According to r²SCAN+rVV10 with HSE06 band edges, Bi on Mo's site in 2H-MoTe2 (space group P63/mmc) (remark: a charge may not be stable; this method missed its lab check on levels) has a zero-phonon line for hole capture in charge state -1 of 0.60 eV, a structural relaxation energy after a defect of charge -1 captures a hole of 0.12 eV, a mean phonon energy ħω for hole capture at q = -1 of 12 meV, a lower limit of the Huang-Rhys parameter for hole capture at q = -1 of 10.5, a classical NMP hole-capture barrier (initial charge state -1) of 0.48 eV and a FWHM at 300 K of the luminescence from hole capture by a centre of charge -1 of 0.19 eV.

At the DD-RSH-CAM level, a Sn atom occupying an Al lattice site ($\mathrm{Sn_{Al}}$) in ordered In$_{0.25}$Al$_{0.75}$P (space group P-43m, no. 215) (alloy with an ordered atomic arrangement) (remark: this method missed its lab check on levels) shows a zero-phonon line for hole capture in charge state 0 of 2.36 eV, a structural relaxation energy after a defect of charge 0 captures a hole of 0.21 eV, a mean phonon energy ħω for hole capture at q = 0 of 38 meV, a lower limit of the Huang-Rhys parameter for hole capture at q = 0 of 5.4, a classical NMP hole-capture barrier (initial charge state 0) of 5.65 eV and an emission peak energy for radiative hole capture in charge state 0 of 2.16 eV.

At the r²SCAN with HSE06 band edges level, an Au interstitial defect ($\mathrm{Au_{i}}$) in ordered Mg$_{0.25}$Zn$_{0.75}$Se (space group P-43m, no. 215) (alloy with an ordered atomic arrangement) (remark: a lower state may be missing) shows a zero-phonon line for hole capture in charge state -1 of 2.32 eV, a structural relaxation energy after a defect of charge -1 captures a hole of 0.45 eV, a mean phonon energy ħω for hole capture at q = -1 of 25 meV, a lower limit of the Huang-Rhys parameter for hole capture at q = -1 of 18.0, a classical NMP hole-capture barrier (initial charge state -1) of 1.96 eV and a FWHM at 300 K of the luminescence from hole capture by a centre of charge -1 of 0.37 eV.

At the r²SCAN with HSE06 band edges level, a Mn interstitial defect ($\mathrm{Mn_{i}}$) in alpha-AlF$_3$ (remark: a lower state may be missing; an unsure finite-size correction) shows a zero-phonon line for hole capture in charge state +1 of 7.72 eV, a structural relaxation energy after a defect of charge +1 captures a hole of 1.58 eV, a mean phonon energy ħω for hole capture at q = +1 of 61 meV, a lower limit of the Huang-Rhys parameter for hole capture at q = +1 of 25.6, a classical NMP hole-capture barrier (initial charge state +1) of 6.00 eV and a FWHM at 300 K of the luminescence from hole capture by a centre of charge +1 of 0.80 eV.

At the r²SCAN with HSE06 band edges level, a N interstitial defect ($\mathrm{N_{i}}$) in ZrSiO$_4$ (space group I4$_1$/amd, no. 141) (remark: a lower state may be missing) shows a zero-phonon line for electron capture in charge state 0 of 3.51 eV, a relaxation energy E$_{rel}$ (electron capture, initial charge 0) of 1.63 eV, a mean energy of the phonons coupled to electron capture by a center of charge 0 of 74 meV, a lower limit of the Huang-Rhys parameter for electron capture at q = 0 of 21.9, a classical barrier for electron capture by multiphonon emission at a center of charge 0 of 0.54 eV and a PL band width W(300 K) for electron capture by the 0 state of 0.87 eV.

At the HSE06 level, a W atom occupying a Si lattice site ($\mathrm{W_{Si}}$) in Si$_2$CN$_4$ (space group Aea2, no. 41) shows a zero-phonon line for electron capture in charge state +1 of 3.12 eV, a relaxation energy E$_{rel}$ (electron capture, initial charge +1) of 0.80 eV, a mean energy of the phonons coupled to electron capture by a center of charge +1 of 124 meV, a classical barrier for electron capture by multiphonon emission at a center of charge +1 of 1.69 eV, a photoluminescence peak energy for radiative recombination of a conduction-band electron with the defect in charge state +1 of 2.32 eV and a PL band width W(300 K) for electron capture by the +1 state of 0.75 eV.

According to HSE06, interstitial Ta in rhombohedral LaAlO3 (space group R-3c) (remark: a lower state may be missing; the guest may have taken a host atom's site; an unsure finite-size correction; this method missed its lab check on levels) has a zero-phonon line for hole capture in charge state +4 of 3.26 eV, a structural relaxation energy after a defect of charge +4 captures a hole of 0.88 eV, a mean phonon energy ħω for hole capture at q = +4 of 63 meV, a lower limit of the Huang-Rhys parameter for hole capture at q = +4 of 13.8, a classical NMP hole-capture barrier (initial charge state +4) of 1.62 eV and an emission peak energy for radiative hole capture in charge state +4 of 2.38 eV.

According to DD-RSH-CAM, a Pd atom occupying a Ga lattice site ($\mathrm{Pd_{Ga}}$) in zinc-blende GaP has a zero-phonon line for hole capture in charge state -2 of 1.57 eV, a structural relaxation energy after a defect of charge -2 captures a hole of 0.22 eV, a mean phonon energy ħω for hole capture at q = -2 of 28 meV, a lower limit of the Huang-Rhys parameter for hole capture at q = -2 of 7.9, a classical NMP hole-capture barrier (initial charge state -2) of 2.02 eV and an emission peak energy for radiative hole capture in charge state -2 of 1.35 eV.

According to DD-RSH-CAM, a Ni interstitial defect ($\mathrm{Ni_{i}}$) in YAG (Y$_3$Al$_5$O$_{12}$) (space group Ia-3d, no. 230) (remark: a lower state may be missing; this method missed its lab check on levels) has a zero-phonon line for hole capture in charge state +1 of 5.61 eV, a structural relaxation energy after a defect of charge +1 captures a hole of 2.20 eV, a mean phonon energy ħω for hole capture at q = +1 of 54 meV, a classical NMP hole-capture barrier (initial charge state +1) of 1.32 eV, an emission peak energy for radiative hole capture in charge state +1 of 3.41 eV and a FWHM at 300 K of the luminescence from hole capture by a centre of charge +1 of 0.92 eV.

At the DD-RSH-CAM level, Ge on Al's site in InAlP2 (space group P-4m2) (remark: a charge may not be stable; this method missed its lab check on levels) shows a zero-phonon line for hole capture in charge state 0 of 2.00 eV, a structural relaxation energy after a defect of charge 0 captures a hole of 0.29 eV, a mean phonon energy ħω for hole capture at q = 0 of 38 meV, a lower limit of the Huang-Rhys parameter for hole capture at q = 0 of 7.8, a classical NMP hole-capture barrier (initial charge state 0) of 2.49 eV and an emission peak energy for radiative hole capture in charge state 0 of 1.71 eV.

According to DD-RSH-CAM, a Mo atom occupying an Al lattice site ($\mathrm{Mo_{Al}}$) in luzonite Ga$_{0.75}$Al$_{0.25}$As (space group P-43m, no. 215) (alloy with an ordered atomic arrangement) has a zero-phonon line for electron capture in charge state +1 of 1.00 eV, a relaxation energy E$_{rel}$ (electron capture, initial charge +1) of 0.21 eV, a mean energy of the phonons coupled to electron capture by a center of charge +1 of 21 meV, a lower limit of the Huang-Rhys parameter for electron capture at q = +1 of 9.8, a classical barrier for electron capture by multiphonon emission at a center of charge +1 of 0.75 eV and a photoluminescence peak energy for radiative recombination of a conduction-band electron with the defect in charge state +1 of 0.79 eV.

According to DD-RSH-CAM, a Ba atom occupying an In lattice site ($\mathrm{Ba_{In}}$) in ordered In$_{0.125}$Al$_{0.875}$N (space group Cm, no. 8) (alloy with an ordered atomic arrangement) (remark: this method missed its lab check on levels) has a zero-phonon line for electron capture in charge state 0 of 2.84 eV, a relaxation energy E$_{rel}$ (electron capture, initial charge 0) of 0.85 eV, a mean energy of the phonons coupled to electron capture by a center of charge 0 of 66 meV, a lower limit of the Huang-Rhys parameter for electron capture at q = 0 of 12.8, a classical barrier for electron capture by multiphonon emission at a center of charge 0 of 1.17 eV and a photoluminescence peak energy for radiative recombination of a conduction-band electron with the defect in charge state 0 of 1.99 eV.

According to r²SCAN+rVV10 with HSE06 band edges, a Mo interstitial defect ($\mathrm{Mo_{i}}$) in clausthalite (PbSe) (remark: a lower state may be missing; a charge may not be stable; this method missed its lab check on levels) has a zero-phonon line for electron capture in charge state +4 of 0.37 eV, a relaxation energy E$_{rel}$ (electron capture, initial charge +4) of 0.23 eV, a mean energy of the phonons coupled to electron capture by a center of charge +4 of 15 meV, a lower limit of the Huang-Rhys parameter for electron capture at q = +4 of 16.0 and a classical barrier for electron capture by multiphonon emission at a center of charge +4 of 0.02 eV.

According to r²SCAN+rVV10 with HSE06 band edges, Fe on Bi's site in rhombohedral Bi2Te3 (space group R-3m) (remark: not converged with the cell's size; this method missed its lab check on levels) has a zero-phonon line for electron capture in charge state 0 of 0.44 eV, a relaxation energy E$_{rel}$ (electron capture, initial charge 0) of 0.18 eV, a mean energy of the phonons coupled to electron capture by a center of charge 0 of 10 meV, a lower limit of the Huang-Rhys parameter for electron capture at q = 0 of 18.1, a classical barrier for electron capture by multiphonon emission at a center of charge 0 of 0.09 eV and a PL band width W(300 K) for electron capture by the 0 state of 0.23 eV.

According to r²SCAN with HSE06 band edges, Re on Hf's site in HfZrO4 (space group P-1) (an ordered alloy) has a zero-phonon line for hole capture in charge state 0 of 2.98 eV, a structural relaxation energy after a defect of charge 0 captures a hole of 1.25 eV, a mean phonon energy ħω for hole capture at q = 0 of 51 meV, a lower limit of the Huang-Rhys parameter for hole capture at q = 0 of 24.4, a classical NMP hole-capture barrier (initial charge state 0) of 0.60 eV and a FWHM at 300 K of the luminescence from hole capture by a centre of charge 0 of 0.68 eV.

At the r²SCAN+rVV10 with HSE06 band edges level, a H atom occupying a S lattice site ($\mathrm{H_{S}}$) in orthorhombic Sb$_2$S$_3$ (Wyckoff position 4c, coordinated by 3 Sb at an average distance of 2.75 Å) (remark: this method missed its lab check on levels) shows a zero-phonon line for hole capture in charge state -1 of 1.17 eV, a structural relaxation energy after a defect of charge -1 captures a hole of 0.68 eV, a mean phonon energy ħω for hole capture at q = -1 of 16 meV, a lower limit of the Huang-Rhys parameter for hole capture at q = -1 of 41.9, a classical NMP hole-capture barrier (initial charge state -1) of 0.09 eV and a FWHM at 300 K of the luminescence from hole capture by a centre of charge -1 of 0.45 eV.